Computed values

HfTa2CrC4 (C2/m) was studied in DFT-PBEsol (remark: without LO-TO splitting), where its highest Γ-point phonon frequency equals 742 cm⁻¹. Within DFT-PBEsol, RbInS2 (R-3m, no. 166) (same cell size and shape as RbRhS2) is found to have an elastic stiffness c33 of 161.3 GPa, an elastic stiffness c44 of 59.34 GPa, a Poisson's ratio (Voigt–Reuss–Hill average) of 0.351, a vL (polycrystal) of 5.502 km s⁻¹, a shear sound speed (polycrystalline) of 2.634 km s⁻¹ and a Debye characteristic temperature from elastic data of 322.7 K.